First-principles data

Task: estimate the r²SCAN ΔSCF result for the metal atom (of those within 4 Å) whose 1s level changes most at interstitial H (charge +1) in amorphous In-Zn oxide (In:Zn = 1:3) (remark: not checked against measurements; a learned potential made the glass; some sites include a lasting rearrangement of the glass).
Answer: dispersion (1 s.d.) of indium 3d core-level shifts among the 6 such sites occupied by indium 0.24 eV and dispersion (1 s.d.) of zinc 2p core-level shifts among the 25 such sites occupied by zinc 0.30 eV

Q: What does HSE06 ΔSCF on r²SCAN geometries give for a metal with a share of the trapped electrons at an O vacancy holding one H (charge -1; with two electrons trapped on metals) in amorphous In-Zn-O with In:Zn = 5:1 (remark: not checked against measurements; a learned potential made the glass; most sites may ionize in a larger cell; some sites aren't minima in HSE06; most sites are probably less stable than at charge +1)?
A: The dispersion (1 s.d.) of indium 3d core-level shifts among the 21 such sites occupied by indium is 0.24 eV.